Relaxed structures from a DFT study of SiH2Cl2 adsorbed on Si-terminated NiSi2(111) precovered with 7.8 CO per nm²

They can include metastable forms and reference structures, such as a clean host or a free molecule. Learned potentials proposed many of the starting structures, and made any amorphous part.

A slab (C9Cl2H2Ni36O9Si73), relaxed in rev-vdW-DF2 with the first 54 atoms held:
131
Lattice="11.5344 0 0 -5.7672 9.9891 0 0 0 30" pbc="T T F"
Si 0 2.22 6
Si 3.845 2.22 6
Si 7.69 2.22 6
Si -1.922 5.55 6
Si 1.922 5.55 6
Si 5.767 5.55 6
Si -3.845 8.879 6
Si 0 8.879 6
Si 3.845 8.879 6
Ni 1.922 1.11 6.785
Ni 5.767 1.11 6.785
Ni 9.612 1.11 6.785
Ni 0 4.44 6.785
Ni 3.845 4.44 6.785
Ni 7.69 4.44 6.785
Ni -1.922 7.769 6.785
Ni 1.922 7.769 6.785
Ni 5.767 7.769 6.785
Si 0 0 7.57
Si 3.845 0 7.57
Si 7.69 0 7.57
Si -1.922 3.33 7.57
Si 1.922 3.33 7.57
Si 5.767 3.33 7.57
Si -3.845 6.659 7.57
Si 0 6.659 7.57
Si 3.845 6.659 7.57
Si 1.922 1.11 9.139
Si 5.767 1.11 9.139
Si 9.612 1.11 9.139
Si 0 4.44 9.139
Si 3.845 4.44 9.139
Si 7.69 4.44 9.139
Si -1.922 7.769 9.139
Si 1.922 7.769 9.139
Si 5.767 7.769 9.139
Ni 0 0 9.924
Ni 3.845 0 9.924
Ni 7.69 0 9.924
Ni -1.922 3.33 9.924
Ni 1.922 3.33 9.924
Ni 5.767 3.33 9.924
Ni -3.845 6.659 9.924
Ni 0 6.659 9.924
Ni 3.845 6.659 9.924
Si 0 2.22 10.709
Si 3.845 2.22 10.709
Si 7.69 2.22 10.709
Si -1.922 5.55 10.709
Si 1.922 5.55 10.709
Si 5.767 5.55 10.709
Si -3.845 8.879 10.709
Si 0 8.879 10.709
Si 3.845 8.879 10.709
Si 0.05 -0.001 12.289
Si 3.869 0.013 12.282
Si -1.897 3.296 12.279
Si 1.942 3.333 12.278
Si 5.793 3.316 12.268
Si 3.883 6.649 12.268
Si -3.772 6.667 12.293
Si 0.019 6.668 12.282
Si 1.924 9.949 12.27
Ni 7.688 2.162 13.04
Ni 1.947 5.558 13.034
Ni 5.827 5.551 13.034
Ni 3.879 8.87 12.996
Ni 0.037 2.224 13.101
Ni 3.869 2.239 13.063
Ni -1.859 5.516 13.067
Ni -3.79 8.891 13.127
Ni -0.01 8.881 13.146
Si 7.733 4.401 13.736
Si 9.635 1.089 13.814
Si 3.884 4.468 13.783
Si 1.95 7.774 13.814
Si 5.801 7.762 13.809
Si 1.966 1.133 13.911
Si 5.759 1.116 13.902
Si 0.062 4.441 13.921
Si -1.899 7.716 13.937
Si 3.891 8.818 15.318
Si 7.664 2.073 15.394
Si 3.889 2.313 15.443
Si -1.876 5.48 15.45
Si 5.899 5.516 15.376
Si 1.964 5.584 15.409
Si -0.02 2.191 15.458
Si -3.809 8.93 15.479
Si -0.007 8.937 15.503
Ni 7.803 4.293 15.996
Ni 9.646 1.019 16.138
Ni 3.922 4.548 16.07
Ni 5.838 7.738 16.118
Ni 1.939 7.803 16.123
Ni 1.943 1.197 16.321
Ni 5.727 1.179 16.381
Ni 0.094 4.435 16.367
Ni -1.939 7.66 16.366
Si 3.828 0.058 16.897
Si 9.533 3.16 16.927
Si 2.077 3.416 16.897
Si 5.831 3.47 16.931
Si 7.632 6.475 16.928
Si 0.078 6.671 16.893
Si 3.897 6.714 16.872
Si 2.061 9.925 16.993
Si 5.667 9.851 16.982
C 1.162 0.74 18.125
C -0.704 3.907 18.118
C -2.026 8.579 18.133
C 6.49 0.717 18.163
C 7.357 5.491 18.625
C 2.511 3.6 18.691
C 6.209 4.306 18.683
C 3.855 6.587 18.703
C 0.489 6.832 18.689
O 6.2 0.818 19.303
O 1.411 0.94 19.264
O -0.429 4.005 19.266
O -2.128 8.334 19.285
O 8.053 5.637 19.596
O 2.759 3.738 19.805
O 5.785 3.97 19.755
O 3.784 6.47 19.85
O 0.743 6.875 19.81
Cl 3.974 9.718 20.101
Cl 8.525 2.719 21.008
H -0.275 1.825 21.389
Si 9.89 1.274 21.483
H 9.561 0.703 22.808

A slab (C9Cl2H2Ni36O9Si73), relaxed in rev-vdW-DF2 with the first 54 atoms held:
131
Lattice="11.5344 0 0 -5.7672 9.9891 0 0 0 30" pbc="T T F"
Si 0 2.22 6
Si 3.845 2.22 6
Si 7.69 2.22 6
Si -1.922 5.55 6
Si 1.922 5.55 6
Si 5.767 5.55 6
Si -3.845 8.879 6
Si 0 8.879 6
Si 3.845 8.879 6
Ni 1.922 1.11 6.785
Ni 5.767 1.11 6.785
Ni 9.612 1.11 6.785
Ni 0 4.44 6.785
Ni 3.845 4.44 6.785
Ni 7.69 4.44 6.785
Ni -1.922 7.769 6.785
Ni 1.922 7.769 6.785
Ni 5.767 7.769 6.785
Si 0 0 7.57
Si 3.845 0 7.57
Si 7.69 0 7.57
Si -1.922 3.33 7.57
Si 1.922 3.33 7.57
Si 5.767 3.33 7.57
Si -3.845 6.659 7.57
Si 0 6.659 7.57
Si 3.845 6.659 7.57
Si 1.922 1.11 9.139
Si 5.767 1.11 9.139
Si 9.612 1.11 9.139
Si 0 4.44 9.139
Si 3.845 4.44 9.139
Si 7.69 4.44 9.139
Si -1.922 7.769 9.139
Si 1.922 7.769 9.139
Si 5.767 7.769 9.139
Ni 0 0 9.924
Ni 3.845 0 9.924
Ni 7.69 0 9.924
Ni -1.922 3.33 9.924
Ni 1.922 3.33 9.924
Ni 5.767 3.33 9.924
Ni -3.845 6.659 9.924
Ni 0 6.659 9.924
Ni 3.845 6.659 9.924
Si 0 2.22 10.709
Si 3.845 2.22 10.709
Si 7.69 2.22 10.709
Si -1.922 5.55 10.709
Si 1.922 5.55 10.709
Si 5.767 5.55 10.709
Si -3.845 8.879 10.709
Si 0 8.879 10.709
Si 3.845 8.879 10.709
Si 0.007 0.019 12.281
Si 3.875 -0.001 12.271
Si 7.659 0.008 12.285
Si -1.887 3.336 12.291
Si 1.947 3.322 12.27
Si 5.809 3.333 12.263
Si 0.033 6.613 12.283
Si 3.883 6.649 12.274
Si -3.764 6.665 12.287
Ni 3.879 2.241 13.027
Ni 1.985 5.533 13.044
Ni 5.85 5.54 13.042
Ni -3.805 8.912 13.021
Ni 3.8 8.899 12.996
Ni 0.026 2.226 13.094
Ni 7.722 2.252 13.104
Ni -0.022 8.806 13.088
Ni -1.868 5.537 13.182
Si 5.762 7.799 13.652
Si 5.779 1.072 13.761
Si 1.973 1.135 13.87
Si 9.631 1.094 13.892
Si 0.1 4.42 13.943
Si 3.932 4.441 13.854
Si 1.931 7.74 13.894
Si 7.731 4.465 13.975
Si -1.954 7.776 13.968
Si 3.732 8.887 15.342
Si 3.924 2.24 15.394
Si 7.627 2.23 15.422
Si 2.1 5.494 15.422
Si 5.902 5.589 15.414
Si -3.863 8.95 15.39
Si -0.016 2.12 15.459
Si -1.772 5.494 15.517
Si 0.073 8.772 15.463
Ni 5.729 7.878 15.844
Ni 5.743 0.988 16.018
Ni 9.532 1.048 16.25
Ni 1.977 1.157 16.231
Ni 4.095 4.458 16.191
Ni 2 7.659 16.325
Ni 0.213 4.378 16.351
Ni -2.008 7.733 16.398
Ni 7.823 4.512 16.527
Si 3.871 0.004 16.852
Si -1.829 3.187 16.927
Si 2.177 3.35 16.898
Si 0.111 6.584 16.899
Si 3.979 6.653 17.042
Si 7.474 6.879 16.977
Si 5.851 3.145 17.054
Si 7.577 0.608 17.393
Si 5.18 9.595 17.408
C 5.322 7.759 17.826
C 0.986 0.694 17.893
C 1.871 8.717 18.036
C -0.55 3.928 18.146
C -1.208 7.22 18.141
C 7.889 4.641 18.329
O 6.507 7.204 18.378
C 6.689 1.981 18.572
C 3.964 0.179 18.692
C 2.608 3.47 18.712
O 1.174 1.124 18.998
O 1.745 8.357 19.164
O -0.328 4.104 19.295
O -1.488 7.216 19.291
O 7.964 4.698 19.479
O 6.412 1.929 19.731
O 4.026 0.28 19.834
O 2.872 3.694 19.807
Cl 9.798 0.598 20.338
H 4.128 7.698 20.541
Si 4.579 8.857 21.346
Cl -4.915 8.792 21.518
H 3.972 8.928 22.693

A slab (C9Cl2H2Ni36O9Si73), relaxed in rev-vdW-DF2 with the first 54 atoms held:
131
Lattice="11.5344 0 0 -5.7672 9.9891 0 0 0 30" pbc="T T F"
Si 0 2.22 6
Si 3.845 2.22 6
Si 7.69 2.22 6
Si -1.922 5.55 6
Si 1.922 5.55 6
Si 5.767 5.55 6
Si -3.845 8.879 6
Si 0 8.879 6
Si 3.845 8.879 6
Ni 1.922 1.11 6.785
Ni 5.767 1.11 6.785
Ni 9.612 1.11 6.785
Ni 0 4.44 6.785
Ni 3.845 4.44 6.785
Ni 7.69 4.44 6.785
Ni -1.922 7.769 6.785
Ni 1.922 7.769 6.785
Ni 5.767 7.769 6.785
Si 0 0 7.57
Si 3.845 0 7.57
Si 7.69 0 7.57
Si -1.922 3.33 7.57
Si 1.922 3.33 7.57
Si 5.767 3.33 7.57
Si -3.845 6.659 7.57
Si 0 6.659 7.57
Si 3.845 6.659 7.57
Si 1.922 1.11 9.139
Si 5.767 1.11 9.139
Si 9.612 1.11 9.139
Si 0 4.44 9.139
Si 3.845 4.44 9.139
Si 7.69 4.44 9.139
Si -1.922 7.769 9.139
Si 1.922 7.769 9.139
Si 5.767 7.769 9.139
Ni 0 0 9.924
Ni 3.845 0 9.924
Ni 7.69 0 9.924
Ni -1.922 3.33 9.924
Ni 1.922 3.33 9.924
Ni 5.767 3.33 9.924
Ni -3.845 6.659 9.924
Ni 0 6.659 9.924
Ni 3.845 6.659 9.924
Si 0 2.22 10.709
Si 3.845 2.22 10.709
Si 7.69 2.22 10.709
Si -1.922 5.55 10.709
Si 1.922 5.55 10.709
Si 5.767 5.55 10.709
Si -3.845 8.879 10.709
Si 0 8.879 10.709
Si 3.845 8.879 10.709
Si 7.685 0.014 12.282
Si -1.865 3.334 12.29
Si 1.965 3.302 12.273
Si 5.8 3.336 12.279
Si 0.03 6.64 12.268
Si -3.811 6.665 12.289
Si 3.861 6.654 12.267
Si -1.899 9.958 12.283
Si 5.777 9.963 12.276
Ni 1.952 5.529 13.035
Ni 3.816 8.878 13.021
Ni 0.057 2.176 13.066
Ni 3.891 2.194 13.053
Ni 7.737 2.266 13.068
Ni -1.883 5.565 13.102
Ni 5.789 5.561 13.055
Ni 0.015 8.835 13.089
Ni -3.835 8.88 13.091
Si 5.825 1.091 13.786
Si 9.63 1.102 13.836
Si 0.046 4.407 13.842
Si 3.882 4.419 13.799
Si 5.737 7.779 13.809
Si 1.996 1.104 13.895
Si 7.713 4.487 13.867
Si 1.935 7.727 13.898
Si -1.909 7.778 13.94
Si 0.089 2.094 15.415
Si 3.958 2.193 15.429
Si 7.738 2.353 15.408
Si -1.784 5.518 15.445
Si 2.017 5.48 15.398
Si 5.813 5.518 15.43
Si -3.893 8.879 15.441
Si 3.718 8.899 15.382
Si 0.086 8.813 15.465
Ni 5.895 1.074 16.059
Ni 3.942 4.38 16.099
Ni 5.68 7.8 16.086
Ni 9.614 1.134 16.166
Ni 0.102 4.325 16.164
Ni 2.027 1.062 16.33
Ni 7.773 4.543 16.273
Ni 1.923 7.65 16.342
Ni -1.935 7.784 16.349
Si 3.996 0.029 16.847
Si 7.603 6.739 16.838
Si 2.025 3.32 16.912
Si 3.897 6.583 16.871
Si 5.62 9.92 16.947
Si -1.748 3.243 16.981
Si 5.841 3.275 17.034
Si 0.105 6.449 16.992
Si 7.737 0.469 17.239
C 1.248 0.498 18.111
C 8.546 4.193 18.074
C -1.21 7.276 18.126
C 1.939 8.645 18.052
C 4.394 0.351 18.625
C 7.1 7.054 18.601
C 2.523 3.322 18.683
C 4.003 6.216 18.669
C 7.489 1.582 18.823
O 1.609 0.452 19.241
O 8.388 4.596 19.183
O 1.912 8.36 19.208
O -1.496 7.417 19.269
O 4.634 0.5 19.741
O 6.904 7.343 19.698
O 2.862 3.257 19.784
O 4.103 6.02 19.803
O 7.36 1.603 19.973
Cl -0.688 2.573 20.311
Cl 0.71 5.602 20.769
Si -0.58 4.213 21.567
H -1.926 4.812 21.685
H -0.018 3.744 22.855

A slab (C9Cl2H2Ni36O9Si73), relaxed in rev-vdW-DF2 with the first 54 atoms held:
131
Lattice="11.5344 0 0 -5.7672 9.9891 0 0 0 30" pbc="T T F"
Si 0 2.22 6
Si 3.845 2.22 6
Si 7.69 2.22 6
Si -1.922 5.55 6
Si 1.922 5.55 6
Si 5.767 5.55 6
Si -3.845 8.879 6
Si 0 8.879 6
Si 3.845 8.879 6
Ni 1.922 1.11 6.785
Ni 5.767 1.11 6.785
Ni 9.612 1.11 6.785
Ni 0 4.44 6.785
Ni 3.845 4.44 6.785
Ni 7.69 4.44 6.785
Ni -1.922 7.769 6.785
Ni 1.922 7.769 6.785
Ni 5.767 7.769 6.785
Si 0 0 7.57
Si 3.845 0 7.57
Si 7.69 0 7.57
Si -1.922 3.33 7.57
Si 1.922 3.33 7.57
Si 5.767 3.33 7.57
Si -3.845 6.659 7.57
Si 0 6.659 7.57
Si 3.845 6.659 7.57
Si 1.922 1.11 9.139
Si 5.767 1.11 9.139
Si 9.612 1.11 9.139
Si 0 4.44 9.139
Si 3.845 4.44 9.139
Si 7.69 4.44 9.139
Si -1.922 7.769 9.139
Si 1.922 7.769 9.139
Si 5.767 7.769 9.139
Ni 0 0 9.924
Ni 3.845 0 9.924
Ni 7.69 0 9.924
Ni -1.922 3.33 9.924
Ni 1.922 3.33 9.924
Ni 5.767 3.33 9.924
Ni -3.845 6.659 9.924
Ni 0 6.659 9.924
Ni 3.845 6.659 9.924
Si 0 2.22 10.709
Si 3.845 2.22 10.709
Si 7.69 2.22 10.709
Si -1.922 5.55 10.709
Si 1.922 5.55 10.709
Si 5.767 5.55 10.709
Si -3.845 8.879 10.709
Si 0 8.879 10.709
Si 3.845 8.879 10.709
Si -1.916 3.325 12.295
Si 1.945 3.313 12.283
Si 5.789 3.286 12.281
Si 3.89 6.636 12.272
Si -3.801 6.655 12.282
Si 0.041 6.67 12.282
Si -5.742 9.979 12.284
Si -1.899 9.969 12.284
Si 1.931 9.953 12.281
Ni 0.008 2.216 13.031
Ni 1.967 5.539 13.023
Ni 3.873 8.855 13.021
Ni 3.859 2.196 13.063
Ni 7.691 2.16 13.084
Ni 5.814 5.515 13.056
Ni -1.867 5.577 13.078
Ni -3.825 8.868 13.07
Ni 0.008 8.876 13.145
Si 1.93 1.1 13.834
Si 9.637 1.08 13.834
Si 0.046 4.435 13.819
Si 3.882 4.417 13.813
Si 7.748 4.406 13.758
Si 5.792 7.74 13.803
Si 1.954 7.753 13.846
Si 5.762 1.099 13.948
Si -1.915 7.779 13.941
Si 0.008 2.226 15.401
Si 2.035 5.522 15.379
Si 5.885 5.469 15.404
Si 3.918 8.828 15.372
Si 7.672 2.113 15.472
Si 3.872 2.195 15.46
Si -1.818 5.602 15.456
Si -3.828 8.848 15.469
Si 0.071 8.839 15.516
Ni 7.86 4.351 16.011
Ni 1.884 1.113 16.134
Ni 0.098 4.448 16.132
Ni 3.934 4.407 16.117
Ni 5.806 7.701 16.099
Ni 9.652 1.056 16.153
Ni 1.996 7.739 16.173
Ni 5.743 1.119 16.422
Ni -1.943 7.778 16.403
Si -1.825 3.289 16.808
Si 3.771 0.037 16.93
Si 1.987 3.328 16.88
Si 7.646 6.521 16.923
Si 3.913 6.616 16.873
Si 5.784 9.933 16.884
Si 5.878 3.446 16.973
Si 0.189 6.566 16.994
Si 2.106 9.888 17.008
C -1.188 7.306 18.145
C 6.492 0.615 18.163
C -1.55 3.305 18.626
C 6.681 4.188 18.636
C 3.317 0.255 18.718
C 2.087 3.327 18.713
C 7.154 5.767 18.679
C 3.97 6.384 18.698
C 5.811 9.63 18.699
O 6.183 0.645 19.307
O -1.44 7.435 19.296
H 1.306 7.982 19.526
O 6.934 3.517 19.606
O 7.272 6.298 19.75
O 3.063 0.355 19.837
O -1.405 3.326 19.77
O 3.994 6.247 19.844
O 5.827 9.46 19.841
O 2.132 3.309 19.868
Si 1.137 8.026 21.001
H -0.052 8.764 21.475
Cl 1.011 6.072 21.637
Cl 2.83 8.921 21.754

A slab (C9Cl2H2Ni36O9Si73), relaxed in rev-vdW-DF2 with the first 54 atoms held:
131
Lattice="11.5344 0 0 -5.7672 9.9891 0 0 0 30" pbc="T T F"
Si 0 2.22 6
Si 3.845 2.22 6
Si 7.69 2.22 6
Si -1.922 5.55 6
Si 1.922 5.55 6
Si 5.767 5.55 6
Si -3.845 8.879 6
Si 0 8.879 6
Si 3.845 8.879 6
Ni 1.922 1.11 6.785
Ni 5.767 1.11 6.785
Ni 9.612 1.11 6.785
Ni 0 4.44 6.785
Ni 3.845 4.44 6.785
Ni 7.69 4.44 6.785
Ni -1.922 7.769 6.785
Ni 1.922 7.769 6.785
Ni 5.767 7.769 6.785
Si 0 0 7.57
Si 3.845 0 7.57
Si 7.69 0 7.57
Si -1.922 3.33 7.57
Si 1.922 3.33 7.57
Si 5.767 3.33 7.57
Si -3.845 6.659 7.57
Si 0 6.659 7.57
Si 3.845 6.659 7.57
Si 1.922 1.11 9.139
Si 5.767 1.11 9.139
Si 9.612 1.11 9.139
Si 0 4.44 9.139
Si 3.845 4.44 9.139
Si 7.69 4.44 9.139
Si -1.922 7.769 9.139
Si 1.922 7.769 9.139
Si 5.767 7.769 9.139
Ni 0 0 9.924
Ni 3.845 0 9.924
Ni 7.69 0 9.924
Ni -1.922 3.33 9.924
Ni 1.922 3.33 9.924
Ni 5.767 3.33 9.924
Ni -3.845 6.659 9.924
Ni 0 6.659 9.924
Ni 3.845 6.659 9.924
Si 0 2.22 10.709
Si 3.845 2.22 10.709
Si 7.69 2.22 10.709
Si -1.922 5.55 10.709
Si 1.922 5.55 10.709
Si 5.767 5.55 10.709
Si -3.845 8.879 10.709
Si 0 8.879 10.709
Si 3.845 8.879 10.709
Si 7.692 0.006 12.302
Si -1.882 3.338 12.283
Si 1.961 3.306 12.273
Si 5.798 3.326 12.286
Si 0.03 6.643 12.28
Si -3.817 6.651 12.268
Si 3.859 6.653 12.274
Si -1.892 9.949 12.286
Si 5.778 9.967 12.275
Ni 0.036 2.195 13.043
Ni 5.792 5.559 13.046
Ni -3.835 8.852 13.033
Ni 3.832 8.873 13.041
Ni 3.882 2.185 13.057
Ni 7.734 2.254 13.079
Ni 1.956 5.524 13.058
Ni -1.905 5.567 13.106
Ni 0.026 8.84 13.122
Si 1.959 1.075 13.827
Si 5.812 1.098 13.84
Si 9.646 1.096 13.833
Si 0.027 4.418 13.816
Si 3.889 4.412 13.806
Si 5.755 7.779 13.83
Si 7.704 4.48 13.903
Si 1.955 7.727 13.924
Si -1.917 7.777 13.939
Si 0.121 2.183 15.395
Si 3.873 2.179 15.43
Si 7.785 2.306 15.415
Si 2.012 5.438 15.421
Si 5.803 5.553 15.425
Si -3.84 8.834 15.404
Si 3.794 8.91 15.425
Si -1.832 5.532 15.452
Si 0.085 8.831 15.5
Ni 5.872 1.107 16.133
Ni 9.658 1.123 16.145
Ni 0.059 4.377 16.133
Ni 3.936 4.37 16.108
Ni 5.717 7.794 16.125
Ni 1.977 1.036 16.152
Ni 7.729 4.513 16.344
Ni 1.97 7.664 16.338
Ni -1.924 7.78 16.381
Si 0.036 0.003 16.908
Si 3.898 0.046 16.894
Si 5.807 3.29 16.897
Si 0.121 6.49 16.939
Si 3.914 6.568 16.883
Si 7.615 6.731 16.914
Si -1.732 3.233 16.953
Si 1.998 3.275 17.006
Si 7.763 0.399 17.197
C 8.606 4.15 18.108
C -1.145 7.273 18.134
C 1.982 8.604 18.066
C 4.281 0.365 18.667
C 5.672 3.365 18.729
C 4.076 6.273 18.694
C 7.213 6.991 18.712
C 5.478 9.911 18.715
C 7.869 1.419 18.858
O 8.501 4.527 19.234
O 1.95 8.331 19.223
O -1.383 7.422 19.286
H -0.525 2.925 19.427
O 4.52 0.484 19.791
O 4.183 6.145 19.837
O 7.026 7.284 19.811
O 5.237 9.783 19.84
O 5.567 3.488 19.875
O 8.007 1.347 20.006
Cl 0.888 5.3 20.298
Si 0.248 3.375 20.617
Cl 1.89 2.144 20.799
H -0.527 3.326 21.876

A slab (C9Ni36O9Si72), relaxed in rev-vdW-DF2 with the first 54 atoms held:
126
Lattice="11.5344 0 0 -5.7672 9.9891 0 0 0 30" pbc="T T F"
Si 0 2.22 6
Si 3.845 2.22 6
Si 7.69 2.22 6
Si -1.922 5.55 6
Si 1.922 5.55 6
Si 5.767 5.55 6
Si -3.845 8.879 6
Si 0 8.879 6
Si 3.845 8.879 6
Ni 1.922 1.11 6.785
Ni 5.767 1.11 6.785
Ni 9.612 1.11 6.785
Ni 0 4.44 6.785
Ni 3.845 4.44 6.785
Ni 7.69 4.44 6.785
Ni -1.922 7.769 6.785
Ni 1.922 7.769 6.785
Ni 5.767 7.769 6.785
Si 0 0 7.57
Si 3.845 0 7.57
Si 7.69 0 7.57
Si -1.922 3.33 7.57
Si 1.922 3.33 7.57
Si 5.767 3.33 7.57
Si -3.845 6.659 7.57
Si 0 6.659 7.57
Si 3.845 6.659 7.57
Si 1.922 1.11 9.139
Si 5.767 1.11 9.139
Si 9.612 1.11 9.139
Si 0 4.44 9.139
Si 3.845 4.44 9.139
Si 7.69 4.44 9.139
Si -1.922 7.769 9.139
Si 1.922 7.769 9.139
Si 5.767 7.769 9.139
Ni 0 0 9.924
Ni 3.845 0 9.924
Ni 7.69 0 9.924
Ni -1.922 3.33 9.924
Ni 1.922 3.33 9.924
Ni 5.767 3.33 9.924
Ni -3.845 6.659 9.924
Ni 0 6.659 9.924
Ni 3.845 6.659 9.924
Si 0 2.22 10.709
Si 3.845 2.22 10.709
Si 7.69 2.22 10.709
Si -1.922 5.55 10.709
Si 1.922 5.55 10.709
Si 5.767 5.55 10.709
Si -3.845 8.879 10.709
Si 0 8.879 10.709
Si 3.845 8.879 10.709
Si 0.007 0.022 12.281
Si 3.875 0 12.271
Si 7.659 0.009 12.284
Si -1.887 3.337 12.291
Si 1.946 3.323 12.27
Si 5.809 3.332 12.263
Si 0.033 6.614 12.282
Si -3.765 6.667 12.287
Si 3.884 6.65 12.273
Ni 3.876 2.241 13.026
Ni 1.986 5.536 13.043
Ni 5.849 5.54 13.041
Ni -3.806 8.915 13.024
Ni 3.8 8.902 12.996
Ni 0.026 2.228 13.097
Ni 7.722 2.252 13.105
Ni -0.021 8.807 13.088
Ni -1.868 5.54 13.18
Si 5.762 7.799 13.647
Si 5.777 1.074 13.759
Si 1.972 1.138 13.877
Si 9.63 1.097 13.894
Si 0.1 4.424 13.941
Si 3.931 4.441 13.853
Si 1.931 7.742 13.895
Si 7.731 4.467 13.974
Si -1.953 7.778 13.967
Si 3.735 8.889 15.337
Si 3.919 2.239 15.394
Si 7.625 2.234 15.423
Si 2.102 5.497 15.421
Si 5.9 5.586 15.413
Si -3.862 8.953 15.391
Si -0.018 2.126 15.462
Si -1.772 5.5 15.515
Si 0.077 8.772 15.462
Ni 5.732 7.874 15.84
Ni 5.738 0.987 16.015
Ni 1.972 1.161 16.246
Ni 4.093 4.454 16.19
Ni 9.53 1.051 16.256
Ni 0.212 4.39 16.348
Ni 2.012 7.662 16.329
Ni -2.005 7.736 16.395
Ni 7.82 4.515 16.524
Si 3.867 0.005 16.853
Si -1.828 3.195 16.922
Si 2.17 3.353 16.901
Si 0.119 6.595 16.903
Si 3.983 6.644 17.046
Si 7.478 6.878 16.974
Si 5.849 3.143 17.056
Si 7.565 0.605 17.38
Si 5.187 9.578 17.378
C 5.326 7.75 17.827
C 0.971 0.682 17.903
C 1.908 8.723 18.045
C -0.554 3.944 18.142
C -1.204 7.232 18.14
C 7.893 4.641 18.326
O 6.514 7.206 18.376
C 6.699 1.976 18.573
C 3.961 0.197 18.692
C 2.602 3.496 18.711
O 1.133 1.091 19.02
O 1.834 8.377 19.18
O -0.335 4.123 19.29
O -1.486 7.234 19.29
O 7.972 4.699 19.475
O 6.433 1.928 19.735
O 4.023 0.324 19.831
O 2.871 3.701 19.808
